[r²SCAN+rVV10] pristine monoclinic ZrO2(-111), etch step CF4(g) → CF3 (on 1 O) + F (on 1 Zr) (CF4 breaking its C-F bond), 1.33 nm² cell: Bader charge of the reacting Zr atom at the transition state = 2.72 e, Bader charge of the reacting O atom at the transition state = -1.13 e, Bader charge of the reacting C atom at the transition state = 2.38 e, Bader charge of the reacting F atom at the transition state = -0.63 e